First-principles data

rev-vdW-DF2//r²SCAN+rVV10 gives the reaction Ru(PhEt)(Et-chd) → RuC8H12* + C8H10* (Ru(PhEt)(Et-chd) = (1-ethyl-1,4-cyclohexadiene)(ethylbenzene)ruthenium) on amorphous Ta2O5 with 4.7 OH per nm² (1.27 nm² cell) (remark: r2SCAN+rVV10 missed its lab check on barriers; a lower path may exist; crowded by its periodic images; one patch of a glass that a learned potential made; the saddle may be that of another motion; the slab has a lower form) a transition-state energy relative to the adsorbed state of 1.71 eV and a transition-state energy relative to the separated reactants of 0.46 eV. DFT (r2SCAN) gives an O atom (bonded to 1 In and 3 Zn; 3.82 Å from the defect) at interstitial H (charge -1; as H on metal; nearest metals Zn at 1.7 Å, Zn at 1.9 Å, In at 2.5 Å, Zn at 2.6 Å and Zn at 2.7 Å) in indium zinc oxide (amorphous, 1 In per 5 Zn) (remark: such values missed their lab check; a learned potential made the glass; usually not the lowest form at this charge; the sign means little, as η is near 1) a ¹⁷O C_Q of 1.80 MHz and an electric field gradient asymmetry parameter of 0.94.